{"formula": "aluminium nitride", "case": "Ca at the Al position neighboring Y at the Al position, charge +1, spin 1, about Cs symmetry, nucleus: N with 4 Al at 1.85 to 1.90 Å, 2.79 Å from the atom with the most spin, mean of 2 alike", "xc": "HSE06", "principal component of A(¹⁴N) with the smallest absolute value [MHz]": 0.16, "¹⁴N principal hyperfine coupling constant (middle by magnitude) [MHz]": 0.18, "A(¹⁴N) principal value (largest in magnitude) [MHz]": 5.57, "core-polarization contribution to the ¹⁴N isotropic hyperfine coupling constant [MHz]": -1.71}
{"formula": "gallium mononitride", "case": "B at the Ga position neighboring a F interstitial defect, charge 0, spin 1/2, about Cs symmetry, nucleus: N with 4 Ga at 1.90 to 1.96 Å, 2.63 Å from the atom with the most spin, mean of 2 alike", "xc": "HSE06", "principal component of A(¹⁴N) with the smallest absolute value [MHz]": 5.55, "¹⁴N principal hyperfine coupling constant (middle by magnitude) [MHz]": 5.68, "A(¹⁴N) principal value (largest in magnitude) [MHz]": 11.0, "core-polarization contribution to the ¹⁴N isotropic hyperfine coupling constant [MHz]": -1.43}
{"formula": "indium monophosphide", "case": "N at the P position neighboring a H interstitial defect, charge 0, spin 1/2, about C3v symmetry, nucleus: N with 1 H at 1.03 Å and 3 In at 2.23 Å, part of the defect, 3.35 Å from the atom with the most spin", "xc": "HSE06", "principal component of A(¹⁴N) with the smallest absolute value [MHz]": 51.7, "¹⁴N principal hyperfine coupling constant (middle by magnitude) [MHz]": 51.7, "A(¹⁴N) principal value (largest in magnitude) [MHz]": 61.7, "core-polarization contribution to the ¹⁴N isotropic hyperfine coupling constant [MHz]": -1.85}
{"formula": "beta-Si3N4", "sg": "P63/m", "case": "Ag on Si's site, charge 0, spin 3/2, about Cs symmetry, nucleus: N with 2 Si at 1.67 to 1.68 Å and 1 Ag at 2.01 Å, 3.35 Å from the atom with the most spin, mean of 2 alike", "xc": "HSE06", "principal component of A(¹⁴N) with the smallest absolute value [MHz]": 2.22, "¹⁴N principal hyperfine coupling constant (middle by magnitude) [MHz]": 5.38, "A(¹⁴N) principal value (largest in magnitude) [MHz]": 14.4, "core-polarization contribution to the ¹⁴N isotropic hyperfine coupling constant [MHz]": -5.18}
{"formula": "rutile GeO2", "sg": "P42/mnm", "case": "N on O's site next to N on O's site, charge -1, spin 1/2, about C1 symmetry, nucleus: N with 3 Ge at 1.90 to 1.92 Å, part of the defect and with the most spin", "xc": "HSE06", "principal component of A(¹⁴N) with the smallest absolute value [MHz]": -7.32, "¹⁴N principal hyperfine coupling constant (middle by magnitude) [MHz]": -7.74, "A(¹⁴N) principal value (largest in magnitude) [MHz]": 114, "core-polarization contribution to the ¹⁴N isotropic hyperfine coupling constant [MHz]": -41.2}